First-principles data

compound; symmetry; method; net magnetic moment μ [μB per atom]
lanthanum gallium telluride LaGaTe₂; #166; r2SCAN; 0.00
lanthanum gallium oxide La₄Ga₂O₉; #14; r2SCAN; 0.00